The (100) face of monoclinic SnGe [P2_1] (hydrogen-terminated film, 12.6 Å thick) was studied in DFT-HSE06, where its distance between the film's outermost nuclei other than H equals 11.76 Å and its shortest distance between two atoms other than H equals 2.481 Å.